| Compound | Symmetry | System | Theory | Result | experiment |
|---|---|---|---|---|---|
| InBN$_{2}$ | P$\bar{6}$m2, hexagonal | - | rev-vdW-DF2 | crystallographic density D$_{x}$ 4.955 g/cc; mean NN distance 1.866 angstrom; unit-cell parameter a 3.079 angstrom; c-axis length 18.81 angstrom; In-site bond length averaged over the 3 nearest neighbours 1.955 angstrom | - |
| TiTa$_{2}$C$_{2}$Si | I4mm, tetragonal | - | PBEsol | crystallographic density D$_{x}$ 9.553 g/cc; mean NN distance 2.221 angstrom; unit-cell parameter a 3.009 angstrom; c-axis length 17.74 angstrom; Ti-site bond length averaged over the 5 nearest neighbours 2.145 angstrom | - |
| HgSTe$_{4}$ | Pmmn, orthorhombic | - | PBEsol | crystallographic density D$_{x}$ 6.904 g/cc; mean NN distance 2.775 angstrom; unit-cell parameter a 5.999 angstrom; lattice constant b 8.254 angstrom; c-axis length 7.220 angstrom; average Te-site bond length (first coordination sphere) 2.786 angstrom | - |
| LiHg$_{3}$ | P6$_{3}$/mmc, hexagonal | - | PBE | crystallographic density D$_{x}$ 11.30 g/cc; mean NN distance 3.021 angstrom; unit-cell parameter a 6.557 angstrom; c-axis length 4.804 angstrom; Li-site bond length averaged over the 12 nearest neighbours 3.150 angstrom | a = 6.253, c = 4.804 Å (Ni3Sn type, hexagonal) |
| CaCuNiP2 | I-4m2 | - | PBEsol | crystallographic density D$_{x}$ 5.191 g/cc; mean NN distance 2.424 angstrom; unit-cell parameter a 3.897 angstrom; c-axis length 9.446 angstrom; Cu-site bond length averaged over the 4 nearest neighbours 2.303 angstrom | - |
| WS$_{2}$ | Pa$\bar{3}$, cubic | at 0.5 GPa | rev-vdW-DF2 | crystallographic density D$_{x}$ 8.057 g/cc; mean NN distance 2.418 angstrom; shortest distance between tungsten and a neighbouring atom 2.418 angstrom | WS2 (P63/mmc) at ambient pressure: density 7.6 g/cm³ |
| SrSiP | R3, rhombohedral | - | PBEsol | crystallographic density D$_{x}$ 3.564 g/cc; mean NN distance 2.610 angstrom; unit-cell parameter a 9.362 angstrom; c-axis length 10.80 angstrom; P-site bond length averaged over the 3 nearest neighbours 2.398 angstrom | - |
| TaVW2 | Pmmm | - | r2SCAN | crystallographic density D$_{x}$ 15.78 g/cc; mean NN distance 2.733 angstrom; unit-cell parameter a 3.162 angstrom; lattice constant b 4.459 angstrom; c-axis length 4.476 angstrom; V-site bond length averaged over the 8 nearest neighbours 2.737 angstrom | - |